La10Sn3Sb3 (P-62m) was studied in r2SCAN, where its mean Bader basin volume (La) equals 29.0 Å³, its mean Bader basin volume (Sn) equals 42.7 Å³ and its mean Bader basin volume (Sb) equals 42.1 Å³.
Within r²SCAN+rVV10, monoclinic (NH4)2MgF4 (No. 14) is found to have a mean Bader basin volume (N) of 14.7 Å³, a mean Bader basin volume (H) of 2.3 Å³, a mean Bader basin volume (Mg) of 4.5 Å³ and a mean Bader basin volume (F) of 14.4 Å³.
C10H10Cu2O12 (P21/c) was studied in r²SCAN+rVV10, where its mean Bader basin volume (Cu) equals 10.6 Å³, its mean Bader basin volume (H) equals 2.7 Å³, its mean Bader basin volume (C) equals 7.6 Å³ and its mean Bader basin volume (O) equals 15.7 Å³.
Within r2SCAN, monoclinic K2WO2F4 (No. 12) is found to have a mean Bader basin volume (K) of 18.8 Å³, a mean Bader basin volume (W) of 8.6 Å³, a mean Bader basin volume (O) of 16.5 Å³ and a mean Bader basin volume (F) of 14.2 Å³.
hexagonal VTe2 (vanadium ditelluride) (No. 187) was studied in r²SCAN+rVV10, where its mean Bader basin volume (V) equals 11.6 Å³ and its mean Bader basin volume (Te) equals 33.2 Å³.
monoclinic Ce2NpTaN6 (No. 14) was studied in r2SCAN, where its mean Bader basin volume (Ce) equals 16.8 Å³, its mean Bader basin volume (Np) equals 14.1 Å³, its mean Bader basin volume (Ta) equals 9.8 Å³ and its mean Bader basin volume (N) equals 12.9 Å³.
orthorhombic Cu3Al (No. 71) was studied in r2SCAN, where its mean Bader basin volume (Cu) equals 13.7 Å³ and its mean Bader basin volume (Al) equals 7.1 Å³.
triclinic RbSbBrF3 (No. 2) was studied in r2SCAN, where its mean Bader basin volume (Rb) equals 26.8 Å³, its mean Bader basin volume (Sb) equals 19.1 Å³, its mean Bader basin volume (Br) equals 40.8 Å³ and its mean Bader basin volume (F) equals 16.0 Å³.
SrMg2Sn (P4/nmm) was studied in r2SCAN, where its mean Bader basin volume (Sr) equals 22.5 Å³, its mean Bader basin volume (Mg) equals 20.2 Å³ and its mean Bader basin volume (Sn) equals 56.3 Å³.
Within r2SCAN, orthorhombic Ca2Mg2Zn (No. 36) is found to have a mean Bader basin volume (Ca) of 17.7 Å³, a mean Bader basin volume (Mg) of 25.0 Å³ and a mean Bader basin volume (Zn) of 49.0 Å³.
Within r2SCAN, hexagonal Sc6NiIn2 (No. 189) is found to have a mean Bader basin volume (Sc) of 14.5 Å³, a mean Bader basin volume (Ni) of 33.2 Å³ and a mean Bader basin volume (In) of 39.6 Å³.
Within r2SCAN, monoclinic CoAu2Sn4 (No. 12) is found to have a mean Bader basin volume (Co) of 13.9 Å³, a mean Bader basin volume (Au) of 24.8 Å³ and a mean Bader basin volume (Sn) of 22.2 Å³.
Within r²SCAN+rVV10, monoclinic Rb2K3NaI6 (No. 12) is found to have a mean Bader basin volume (Rb) of 29.5 Å³, a mean Bader basin volume (K) of 23.1 Å³, a mean Bader basin volume (Na) of 11.4 Å³ and a mean Bader basin volume (I) of 62.8 Å³.
Within r2SCAN, Pt2CdZn (P4/mmm) is found to have a mean Bader basin volume (Pt) of 18.9 Å³, a mean Bader basin volume (Cd) of 14.6 Å³ and a mean Bader basin volume (Zn) of 9.9 Å³.
Within r²SCAN+rVV10, orthorhombic K2CuTaS4 (No. 70) is found to have a mean Bader basin volume (K) of 22.0 Å³, a mean Bader basin volume (Cu) of 13.9 Å³, a mean Bader basin volume (Ta) of 14.1 Å³ and a mean Bader basin volume (S) of 33.3 Å³.
FePt5As (P4/mmm) was studied in r2SCAN, where its mean Bader basin volume (Fe) equals 9.6 Å³, its mean Bader basin volume (Pt) equals 17.4 Å³ and its mean Bader basin volume (As) equals 13.0 Å³.